Simulation summary

We ran transition-state theory on rev-vdW-DF2//r2SCAN+rVV10 on tricarbonyl(cycloheptatriene)molybdenum adsorbed on a full inhibitor layer of bis(dimethylamino)dimethylsilane (bound by SiMe2(NMe2)2 → SiC4H12N* + C2H6N*; 1.1 per nm²), less one molecule per cell, on pristine (100) surface of TiN (in-plane cell area 1.78 nm², pressure of the gas 10 Pa) (remark: not checked against measurements; with estimated vibrations) and found that its common logarithm of the fraction of sites occupied by the intact molecule at equilibrium at 250 °C, disregarding reactions is -0.6.
When MoO2Cl2 adsorbed on a full inhibitor layer of aniline (bound by aniline → C6H6N* + ½ H2; 3.5 per nm²), less one molecule per cell, on W(110), with half a layer of O in threefold hollows (2×1) (1.70 nm² cell, gas at 10 Pa) is calculated with transition-state theory on r2SCAN+rVV10 (remark: not checked against measurements; with estimated vibrations), the common logarithm of the fraction of sites occupied by the intact molecule at equilibrium at 400 °C, disregarding reactions is 0.0.
When the reaction O-[C3H7Cl2Si]* + HfCl4 → O-HfCl3* + [C3H7Cl2Si]Cl* at a full inhibitor layer of trichloro(propyl)silane (bound by Si(nPr)Cl3 + H* → SiC3H7Cl2* + HCl; 2.5 per nm²), less one molecule per cell, on non-crystalline HfO2 with 6.7 surface OH groups per square nanometer (cell footprint 1.19 nm²) is calculated with HSE06-D3(BJ)//r2SCAN+rVV10 (remark: not checked against measurements; one patch of a glass that a learned potential made), the reaction energy to the adsorbed products, relative to the separated reactants is -0.75 eV.
When bis(ethylcyclopentadienyl)ruthenium adsorbed on a full inhibitor layer of (dimethylamino)dimethyl(octyl)silane (bound by SiMe2(nOct)(NMe2) → SiC12H28N* + ½ H2; 1.9 per nm²) on clean Ru(0001) (cell footprint 1.57 nm²) is calculated with rev-vdW-DF2//r2SCAN+rVV10 (remark: not checked against measurements; the inhibitors move aside, over an unknown barrier), the molecular E_ads, negative for exothermic adsorption is -0.85 eV.
When the reaction O-H* + Hf(NMe2)4 → O-Hf(NMe2)3* + HNMe2 (Hf(NMe2)4 = tetrakis(dimethylamido)hafnium) at a full inhibitor layer of octylphosphonic acid (bound by OctPO3H2 + OH* → PC8H18O3* + H2O; 4.1 per nm²), less one molecule per cell, on amorphous SiO2 with 4.1 OH per nm² (1.45 nm² cell, gas at 10 Pa) is calculated with transition-state theory on rev-vdW-DF2//r2SCAN+rVV10 (remark: not checked against measurements; an unconfirmed saddle; one patch of a glass that a learned potential made; the reference layer relaxed to a lower form; the separated products may be too high; the slab has a lower form; with estimated vibrations), the log10(net TOF / s⁻¹) at 150 °C, without competing reactions is -12.1, the log10(net TOF / s⁻¹) at 250 °C, without competing reactions is -10.4 and the log10(net TOF / s⁻¹) at 350 °C, without competing reactions is -9.2.
We ran r2SCAN+rVV10 on the reaction Mo(PhEt)2 → Mo(PhEt)* + PhEt* (Mo(PhEt)2 = bis(ethylbenzene)molybdenum) on clean Cu(111) (cell footprint 1.48 nm²) (remark: the saddle covers only part of the step) and found that its q_Bader of the reacting Mo atom at the transition state is 1.10 e.